First-principles data

DyTlPo$_2$ (space group R$\bar{3}$m) by r2SCAN+rVV10 => formation energy -1.0 eV per atom
Hf$_2$RhAl$_3$ (space group R$\bar{3}$m) by r²SCAN => formation energy -0.7 eV per atom
AuSe$_4$S$_2$Br$_2$ (space group P$\bar{1}$) by r2SCAN+rVV10 => formation energy 0.0 eV per atom
CaAg$_2$SnSe$_4$ (space group Imma) by r²SCAN => formation energy -0.7 eV per atom